crystal  case  theory  remark  coverage-induced shift of the transition-state energy from its clean-surface value, both relative to the gas phase [eV]
the reaction Al(CH3CH(CH2)CH3)3* → Al(CH3CH(CH2)CH3)2* + CH3CH(CH2)CH3* on Al/Ni-terminated NiAl(110) precovered with 6.1 Cl per nm²  1.64 nm² cell  rev-vdW-DF2  this method missed its lab check on clean surfaces' barriers; the saddle has no imaginary mode on a rigid slab; the layer rearranges into a higher form than its reference, and a lower one may exist; the search may have missed a lower arrangement of the layer; the saddle is mainly another motion than the bond's breaking; it binds differently on the clean surface  0.48
CH3OH* → CH3* + OH* on ruthenium(10-15) with a preadsorbed chd layer of 1.2 molecules per nm²  1.69 nm² cell, chd: 1,3-cyclohexadiene  rev-vdW-DF2  this method missed its lab check on clean surfaces' barriers; the clean surface was searched harder than the layer; the clean surface's cell may differ in width  0.47
SiH3N(CH3)2(ads) → SiH2N(CH3)2(ads) + H(ads) on RhSi(011) (MnP structure, b < a < c), Si termination, Si precoverage 12.6 nm⁻²  in-plane cell area 1.58 nm²  r2SCAN+rVV10//rev-vdW-DF2  the same calculation in rev-vdW-DF2 missed its lab check on clean surfaces' barriers; the search may have missed a lower arrangement of the layer; it binds differently on the clean surface  1.27
dissociation CH3CH2OH* → CH3CH2O* + H* on the Mo(110) surface precovered with 1.1 toluene molecules per nm²  in-plane cell area 1.75 nm²  optB88-vdW//rev-vdW-DF2  the same calculation in rev-vdW-DF2 missed its lab check on clean surfaces' barriers; the clean surface's cell may differ in width  0.04
reaction Rh(acac)(cod)* → Rh(cyclo[CH2CH2CHCHCH2CHCHCH])(acac)* + H* on Rh(111) precovered with 11.4 Al per nm²  1.57 nm² cell, acac: acetylacetonate, cod: 1,5-cyclooctadiene  RPBE//rev-vdW-DF2  the layer has a lower arrangement that the search missed; the search may have missed a lower arrangement of the layer; it binds differently on the clean surface  -1.71
reaction HCOOH* + Cl* → HCOO* + HCl* on Ir(111) precovered with 7.8 Cl per nm²  in-plane cell area 1.03 nm²  rev-vdW-DF2  this method missed its lab check on clean surfaces' barriers; the search may have missed a lower arrangement of the layer; it binds differently on the clean surface  1.66
reaction MoH2Cp2* → MoHCp2* + H* on Si-terminated tetragonal MoSi2(112) precovered with 3.0 (Cp) per nm²  in-plane cell area 1.65 nm²  RPBE//rev-vdW-DF2  the search may have missed a lower arrangement of the layer; it binds differently on the clean surface  1.77
reaction Mo(C6H6)* → Mo(cyclo[CCHCHCHCHCH])* + H* on Si-terminated Mo3Si(110) precovered with 17.7 Si per nm²  in-plane cell area 1.35 nm²  rev-vdW-DF2  this method missed its lab check on clean surfaces' barriers; the barrier may be far too high, as the path may not begin at the reactant's lowest pose; the surface itself rearranges; the search may have missed a lower arrangement of the layer; the barrier may be too low, as DFT didn't follow the whole path; it binds differently on the clean surface  0.11
SiH2Cl2* dissociation to SiHCl2* + H* on the Ru/Si termination of CsCl-type RuSi(110), Si-precovered at 14.4 nm⁻²  in-plane cell area 0.97 nm²  RPBE//rev-vdW-DF2  it binds differently on the clean surface  1.48
reaction SiH4* → SiH3* + H* on Si-terminated PtSi(011) (axes b < a < c) precovered with 3.8 CH3 per nm²  in-plane cell area 1.58 nm²  r2SCAN+rVV10//rev-vdW-DF2  the same calculation in rev-vdW-DF2 missed its lab check on clean surfaces' barriers; it binds differently on the clean surface  0.12
reaction AlCl* → Al* + Cl* on Al/Rh-terminated RhAl(110) precovered with 5.9 Cl per nm²  in-plane cell area 1.01 nm²  r2SCAN+rVV10//rev-vdW-DF2  the same calculation in rev-vdW-DF2 missed its lab check on clean surfaces' barriers; only an estimate, as no saddle converged  1.29
Si3H8* ⟶ SiH3SiH2* + SiH3* on Ni/Si-terminated NiSi(111) with an iPr-amd areal density of 1.3 per nm²  1.54 nm² cell, iPr-amd: N,N'-diisopropylacetamidinate  RPBE//rev-vdW-DF2  the layer rearranges into a higher form than its reference, and a lower one may exist; the clean surface's cell may differ in width  1.02
the reaction SiH3N(CH3)2* → SiH2N(CH3)2* + H* on Si-terminated NbSi2(10-12) precovered with 16.3 F per nm²  1.53 nm² cell  rev-vdW-DF2  this method missed its lab check on clean surfaces' barriers; the layer has a lower arrangement that the search missed; the surface itself rearranges; the layer rearranges into a higher form than its reference, and a lower one may exist; may include a further rebuilding of the surface; it binds differently on the clean surface  2.04
the reaction Si3H8* + I* → SiH3SiH2SiH2* + HI* on Si-terminated TaSi2(10-12) precovered with 6.5 I per nm²  1.53 nm² cell  RPBE//rev-vdW-DF2  the barrier may be too high, as the path starts above the reactants' lowest state; the surface itself rearranges; the layer rearranges into a higher form than its reference, and a lower one may exist; the search may have missed a lower arrangement of the layer; a lower path, on which other bonds change too, may exist; it binds differently on the clean surface; the clean surface's value is doubtful  3.92
reaction Al(CH3CH(CH2)CH3)3* → Al(CH3CH(CH2)CH3)2* + CH3CH(CH2)CH3* on Al-terminated RuAl(100) precovered with 1.9 CH3CH(CH2)CH3 per nm²  in-plane cell area 1.61 nm²  optB88-vdW//rev-vdW-DF2  the same calculation in rev-vdW-DF2 missed its lab check on clean surfaces' barriers; the clean surface was searched harder than the layer  -0.04
reaction Co(tmeda)Cl2* → Co(CH3N(CH2)CH2CH2N(CH3)CH3)Cl2* + H* on Si-terminated CoSi2(111) precovered with 6.1 Co per nm²  1.49 nm² cell, tmeda: tetramethylethylenediamine  rev-vdW-DF2  this method missed its lab check on clean surfaces' barriers; the barrier may be too high, as the path starts above the reactants' lowest state; the clean surface was searched harder than the layer; the clean surface's value is doubtful; it binds differently on the clean surface  -0.72
reaction Ti(N(CH3)2)2Cl2* → Ti(CH3NCH2)(N(CH3)2)Cl2* + H* on Si-terminated C54-TiSi2(111) precovered with 3.7 N(CH3)2 per nm²  in-plane cell area 1.36 nm²  RPBE//rev-vdW-DF2  it binds differently on the clean surface  0.58
reaction Co(iPr-amd)2* → Co(CH3CH(CH2)NC(CH3)NCH(CH3)CH3)(iPr-amd)* + H* on Co/Si-terminated CoSi(100) precovered with 20.5 Co per nm²  1.56 nm² cell, iPr-amd: N,N'-diisopropylacetamidinate  RPBE//rev-vdW-DF2  may include the slab's own magnetism; the clean surface was searched harder than the layer; may be bound too weakly, as this method favours another spin  -0.02